DFT results

Y₃RuNi₂ (space group P4/mmm, no. 123) by r2SCAN -> density of electronic states g(E) within roughly 0.2 eV on either side of the Fermi level 0.503 states/eV per atom
Pt9LiAg2 (space group P-3m1) by PBEsol -> formation energy from the elements -0.10 eV atom⁻¹
Ti₅MnIr₆ (space group Immm, no. 71), platinum substitutional on iridium (13-fold site), substituted fraction x = 1/12 by HSE06 -> density of electronic states g(E) within roughly 0.4 eV on either side of the Fermi level 0.325 states/eV per atom, electron spin polarization in an energy window around E_F 5.48 %, total magnetization of the cell 7.336 μB, maximum atom-resolved spin moment 4.290 μB
Co₂Pt₂Ni₅ (100) surface (space group C2/m, no. 12), 10.2 Å slab by HSE06 -> magnetic moment per atom 1.03 μB/atom